Formula, Space group, System, Method, Remark, ΔE_sub [eV]
ordered Ga0.75Al0.25N, R3m, "substitutional As on the N site (site 4 of 4), 1 in every 16 substituted", r²SCAN, -, 4.73
PbSn3S4, Pm, "Cl substituting for S (site 3 of 4), 1 in 16", r2SCAN+rVV10, -, 0.15
InNbO4, P2/c, "Ga substituting for Nb, 1 in 4", r²SCAN, -, 7.99
Mg2LaNbN4, Pmn21, "Ba substituting for La, 1 in 4", SevenNet-l3i5 (machine-learned potential), -, 2.57
ordered BaSe0.5Te0.5, Pmmn, "substitutional S on the Se site, 1 in every 8 substituted", r2SCAN+SOC, doubtful: it includes the strain energy of another functional's geometry, 0.00
RuCoCu2Al4, P4mm, "substitutional Sn on the Al site (next to 6 Al, 4 Co and 4 Cu), 1 in every 16 substituted", MACE-MPA-0 (machine-learned potential), -, 1.55
L12 TiAl3, Pm-3m, "Mg substituting for Al, 1 in 24", HSE06, -, 0.48
Mg3Cd3Se2Te4, P3m1, "substitutional In on the Mg site (site 2 of 3), 1 in every 9 substituted", PBEsol, -, 1.98
inverse Heusler Fe2CoGe, -, "substitutional Ru on the Ge site, 1 in every 8 substituted", r2SCAN+rVV10, doubtful: it includes the strain energy of another functional's geometry, 0.81
SnSb2Te4, R-3m, "substitutional Re on the Sn site, 1 in every 4 substituted", optB86b-vdW, doubtful: it includes the strain energy of another functional's geometry, 3.21
SrBi2O6, P-31m, "substitutional Co on the Bi site, 1 in every 6 substituted", LDA, doubtful: it includes the strain energy of another functional's geometry, 1.38
TiAuAl, F-43m, "substitutional Sc on the Ti site, 1 in every 8 substituted", SCAN+rVV10, doubtful: it includes the strain energy of another functional's geometry, -0.16
Mo2P3, P-6m2, "substitutional Te on the P site (6-fold site), 1 in every 21 substituted", LDA, doubtful: it includes the strain energy of another functional's geometry, 3.27
CdZn3SeTe3, R3m, "substitutional Bi on the Te site (site 3 of 3), 1 in every 12 substituted", SevenNet-0 (machine-learned potential), -, 1.17
half-Heusler TiPtGe, F-43m, "V substituting for Ti, 1 in 8", MACE-MPA-0 (machine-learned potential), -, 1.59
kesterite-type CZTSe, -, "substitutional Bi on the Sn site, 1 in every 4 substituted", r²SCAN, -, 1.00
Ti6Al2O, Fm-3m, "W substituting for Ti, 1 in 24", r²SCAN, doubtful, 1.02
InBiO4, P2/c, "substitutional Zn on the In site, 1 in every 4 substituted", HSE06, doubtful: it includes the strain energy of another functional's geometry, 2.96
TiTa5Al2C4, P-3m1, "substitutional vanadium on the Ta site (site 2 of 3), 1 in every 20 substituted", HSE06, -, 0.35
Mg2Ga, P31c, "substitutional Si on the Ga site (9-fold site), 1 in every 18 substituted", mBEEF, doubtful: it includes the strain energy of another functional's geometry, 0.45
Cu3Zn, P6_3/mmc, "substitutional Ni on the Zn site, 1 in every 6 substituted", PET-OMat-S (machine-learned potential), -, 0.40
VSe, Cmcm, "Co substituting for V, 1 in 16", PBEsol, -, 1.08
inverse trirutile WV2O6, -, "substitutional Cu on the W site, 1 in every 4 substituted", r²SCAN, -, 3.40
SrFe2P4, I4/mmm, "substitutional As on the P site, 1 in every 16 substituted", r2SCAN+rVV10, -, 0.71
GeSi2, Pmna, "substitutional B on the Si site (next to 4 Si), 1 in every 16 substituted", BLYP, doubtful: it includes the strain energy of another functional's geometry, 0.85
Y2C3N6, C2/m, "substitutional Se on the N site (site 3 of 3), 1 in every 18 substituted", SOGGA, doubtful: it includes the strain energy of another functional's geometry, 3.95
PdAuO2, P6_3/mmc, "substitutional Ga on the Au site, 1 in every 8 substituted", PBEsol, -, -1.12
β-MoGe2, I4/mmm, "Pt substituting for Ge, 1 in 18", OFR2, doubtful: it includes the strain energy of another functional's geometry, 1.18
antiferrodistortive strontium titanium oxide, -, "substitutional Ce on the Ti site, 1 in every 8 substituted", MACE-MPA-0 (machine-learned potential), -, 0.95
wurtzite-derived Mg2PN3, -, "substitutional Pb on the P site, 1 in every 8 substituted", r²SCAN, -, 8.22
In7GaAsSb7, Cm, "substitutional P on the Sb site (site 1 of 7), 1 in every 21 substituted", PET-OMat-S (machine-learned potential), -, -0.12
LaCr6S8, R-3, "Se substituting for S (3-fold site), 1 in 16", r²SCAN, -, 0.88